Simulation summary

| Crystal | Symmetry | System | Theory | Result |
|---|---|---|---|---|
| cubic perovskite potassium manganese trifluoride | Pm-3m, No. 221 | - | PBEsol+U | net spin moment 1.0 μ_B/atom |
| ZrTiSi4 | Amm2, No. 38 | V(Si)⁰ center (site 4 of 4), 30-atom host supercell, chemical potentials taken from the elemental phases | r²SCAN | E_f 1.5 eV |
| Ge6SiC3 | Cm | - | LDA | mean nearest-neighbour (NN) distance of silicon for a coordination number of 4 2.102 angstrom; mean nearest-neighbour (NN) distance of carbon for a coordination number of 4 2.022 angstrom |
| zinc metastannate | C2/m, No. 12 | (100) facet, 12.6 Å thin film | PBE | surface formation energy 0.6 J/m^2 |